When a film of tetragonal TeO2(110) on rhombohedral RbHoO2(10-14) is calculated with r²SCAN+rVV10, the ideal work of separation (W_sep) is 0.953 J m-2, the shortest interfacial contact distance is 1.94 Å and the interfacial dipole is 0.992 eV.

When P-4m2 AlInP2(112) [zincblende (110)] on Ia-3 Sc2O3(110) is calculated with r²SCAN+rVV10 with HSE06 band edges, the hole barrier from AlInP2 into Sc2O3 is 2.57 eV and the electron barrier from Sc2O3 into AlInP2 is -0.931 eV.

When a film of orthorhombic BaGeO3(001) on rhombohedral AlF3(0001) is calculated with r²SCAN+rVV10, the ideal work of separation (W_sep) is 1.10 J m-2, the shortest interfacial contact distance is 1.75 Å and the interfacial dipole is -3.00 eV.

We ran r²SCAN+rVV10 with HSE06 band edges on I-42d ZnSnAs2(110) on F-43m CdS(110) and found that its hole barrier from ZnSnAs2 into CdS is 1.43 eV and its electron barrier from CdS into ZnSnAs2 is -0.0380 eV.

We ran r²SCAN+rVV10 on a film of orthorhombic NaMgF3(001) on trigonal CaMg2Bi2(01-11), coincidence cell 2 and found that its ideal work of separation (W_sep) is 0.761 J m-2, its shortest interfacial contact distance is 1.96 Å and its interfacial dipole is -2.24 eV.

We ran r²SCAN+rVV10 with HSE06 band edges on the NbN(100)–ML SnO interface (remark: the sheet didn't stay whole; this method failed a lab check: a barrier's change between two contacts, against spectra) and found that its barrier height Φ_Bn is 1.42 eV and its barrier height Φ_Bp is 2.57 eV.

When trigonal HfS2(0001) on top of rhombohedral Te4O9(0001) is calculated with r²SCAN+rVV10 with HSE06 band edges, the hole barrier from HfS2 into Te4O9 is 0.781 eV and the electron barrier from Te4O9 into HfS2 is -0.993 eV.

When a film of Pt3Sn(111) on NbN(001) (rock salt type) is calculated with r²SCAN+rVV10, the separation work is 2.48 J m-2, the W_ad (capped at 2γ_metal) is 2.48 J m-2, the contact angle is 63.0 degrees and the film–substrate separation is 2.18 Å.

When P-3m1 SrMg2Sb2(0001) on F-43m CdTe(111)B is calculated with r²SCAN+rVV10, the ideal work of separation (W_sep) is 0.961 J m-2, the shortest interfacial contact distance is 2.77 Å and the interfacial dipole is -0.685 eV.

When a film of tetragonal Ta5Si3(110) on trigonal AlAsO4(01-12) is calculated with r²SCAN+rVV10 (remark: this method failed a lab check: work of separation), the ideal work of separation (W_sep) is 2.98 J m-2.

When P-3m1 Ta2C(0001) on Fm-3m K2SiF6(111) is calculated with r²SCAN+rVV10 (remark: this method failed a lab check: work of separation), the ideal work of separation (W_sep) is 0.243 J m-2.

We ran r²SCAN+rVV10 on monolayer ZrSe3 on Ru(0001) (remark: the sheet didn't stay whole) and found that its W_ad (unrelaxed) is 2.19 J m-2, its vertical separation d_z at the interface is 2.25 Å, its WF of the contact is 5.11 eV and its sheet-induced vacuum level shift is -0.221 eV.

We ran r²SCAN+rVV10 with HSE06 band edges on rhombohedral ZnSnF6(01-12) on top of monoclinic Nb2O5(100) and found that its hole barrier from ZnSnF6 into Nb2O5 is -1.69 eV and its electron barrier from Nb2O5 into ZnSnF6 is 0.532 eV.

When amorphous Ca0.5Zr0.5O1.09N0.27 on 4H-SiC is calculated with r²SCAN with hybrid band edges (remark: a learned potential made the glass), the hole barrier from 4H-SiC into Ca0.5Zr0.5O1.09N0.27 is 1.39 eV.

When tetragonal CuInSe2(110) on top of tetragonal BaTiO3(110) is calculated with r²SCAN+rVV10 with HSE06 band edges, the hole barrier from CuInSe2 into BaTiO3 is 2.70 eV and the electron barrier from BaTiO3 into CuInSe2 is 0.157 eV.

We ran r²SCAN+rVV10 on a film of cubic Al(111) on cubic TiPtGe(110), coincidence cell 2 (remark: this method failed a lab check: work of separation) and found that its ideal work of separation (W_sep) is 2.74 J m-2.